compound & case & functional & remark & ETS − E_separated reactants [eV] \\
\hline
mono-H-terminated Si(111), one H per top-layer Si & etch step (*Si)GeCl3 + Cl(g) → *Si• + GeCl4(g) (Cl• breaking the last Ge-Si back bond, from the Ge side), periodic surface cell, 1.15 nm² in area & HSE06-D3(BJ)//r2SCAN+rVV10 with a CCSD(T) cluster correction & this method missed its lab check on barriers; semilocal DFT tends to lower or remove radicals' barriers; the saddle covers only a later part of the step; without the halogen atom's spin-orbit coupling & -0.18 \\